Calculations on Fr2Rb6Te3Se (Fmm2) with r²SCAN yield a low-frequency dielectric constant of 6.0. Calculations on SbZr2 (P4/nmm, tetragonal) with PET-OMAD-S (machine-learned potential) yield an ω_max(Γ) of the simulation cell of 259.2 cm^-1.